Ba2Rh (101) (P42/mnm) (7.7 Å film) was studied in HSE06, where its electron work function equals 2.03 eV.

Ta4Cr3WN4 (I4mm) was studied in HSE06, where its isotropic aggregate VS equals 3.876 km/s and its θD from the mean sound velocity equals 571.2 K.

A Ga_{Mg} center (site 1 of 2) in MgCdTe2 (R3m) (1 in 8) was studied in LDA (remark: doubtful), where its total spin magnetic moment of the cell equals 0.002 μB and its largest local magnetic moment (spin contribution) equals 0.001 μB.

Mn substituting for Ta (site 3 of 3) in HfTa5C6 (C2/m) (1 in 15) was studied in r2SCAN (remark: doubtful), where its total spin magnetic moment of the cell equals 3.702 μB and its largest local magnetic moment (spin contribution) equals 3.400 μB.